Calculated properties

| Compound | Space group | System | Theory | Remark | Substitution energy [eV] |
|---|---|---|---|---|---|
| orthorhombic MgCu2SiS4 | Pmn21, #31 | Mg-site Ag, 1 in every 4 substituted | DFT-PBEsol | - | 2.68 |
| monoclinic CdAt3 | C2, #5 | At-site Br (site 1 of 4), 1 in every 24 substituted | DFT (LDA) | doubtful: it includes the strain energy of another functional's geometry | -0.74 |